Simulation summary

crystal  space group  case  theory  remark  result
ZnRh2O4  Fd-3m  -  r2SCAN meta-GGA  -  bulk modulus K 201 GPa
(1 1 1) thortveitite-type scandium pyrogermanate surface  -  -  r²SCAN+rVV10  -  E_surf 1.28 J/m^2
KHf3Te6  C2/m  -  r2SCAN meta-GGA  -  G 12 GPa; tensile modulus 30 GPa
(0 0 1) Y5SbTe4 surface  I4/mmm  -  r2SCAN meta-GGA  -  E_surf 0.29 J/m^2
Y5SiSe4  I4/m  -  phonons alone in r²SCAN, at 300 K  -  r2SCAN electron mean free path at 300 K, including any spin-orbit correction 7.3 nm; resistivity due to phonon scattering at 300 K, calculated with the r2SCAN functional and any correction for spin-orbit interaction 23.70 uOhm cm
Ta2V3Ge  P6_3/mmc  -  Ziman's formula (on r²SCAN's electron-phonon coupling, with PBEsol's spin-orbit correction)  -  (1/ρ)(dρ/dT) of the phonon-limited resistivity at 300 K in r2SCAN with any SOC correction 0.371 % per K
Mn3Co4Ga  I4/mmm  -  r²SCAN+DMFT at 600 K with a fixed double counting  -  resistivity change with the assumed scattering rate scaled by 0.1 3 %; DMFT-calculated S²/ρ in the PM phase at 600 K 1.4 μW/(cm K²); κe (DMFT, 600 K) 9.42 W/(m K)
C14 Laves phase BaMg2  -  -  isotropic Eliashberg theory in r²SCAN  -  isotropic Eliashberg Tc (r2SCAN, SOC-corrected where applicable) 0.2 K
Sc5Pt4Hg  R-3m  -  r2SCAN meta-GGA  -  bulk modulus K 135 GPa
CuCd2(PO4)2  P-1  -  r²SCAN+U  the magnetic order is undecided  maximum on-site magnetic moment 0.72 μ_B; saturation magnetic polarisation Js 0.00 T; energy by which FM order is favored over the best competing order 0.0 meV per magnetic atom
AlAsO3  Pnma  (201) surface  r²SCAN+rVV10  perhaps lowered by a distortion  E_surf 0.71 J/m^2
Fe4Co3Ge  R-3m  -  r²SCAN, with independent particles  -  extinction coefficient κ of the film at a wavelength of 365 nm 2.88; Re(ñ) of the film at 365 nm 2.05
Mg6Al7  R-3m  -  isotropic Eliashberg theory in r²SCAN  -  isotropic Eliashberg Tc 0.4 K
Nb6AlSn  Pm-3  -  r2SCAN meta-GGA  -  G 46 GPa; tensile modulus 125 GPa
alpha-tin monosulfide  Pnma  -  r²SCAN+rVV10  -  magnetization M 0.00 μB per atom
Ni4GaGe3  Pmc21  -  r²SCAN+rVV10  -  magnetization M 0.00 μB per atom